rev-vdW-DF2 predicts that Al(C2H5)3 adsorbed on Al-terminated RuAl(100) precovered with 1.9 chd per nm² (1.61 nm² cell, chd: 1,3-cyclohexadiene) has a shortest bond from adsorbate Al to surface Al of 2.60 Å, a shortest bond from adsorbate Al to surface Ru of 2.72 Å, a shortest bond from adsorbate C to surface Al of 2.23 Å, a longest Al-C bond length within the adsorbate of 2.18 Å and a longest C-C bond length within the adsorbate of 1.54 Å.